formula  space group  functional  remark  formation enthalpy [eV/atom]
wolframite-type GaTaO4  P2/c  SevenNet-0+D3(BJ) (machine-learned potential)  -  -2.51
monoclinic Se3Te3Ti2  Pm, no. 6  SCAN+rVV10  doubtful: it includes the strain energy of another functional's geometry  -0.74
monoclinic Ag8Sn3  C2/m, no. 12  PET-MAD-S 1.6 (machine-learned potential)  -  0.05
Ta4WSe10  Cm  MS-B86bl  doubtful: it includes the strain energy of another functional's geometry  -0.68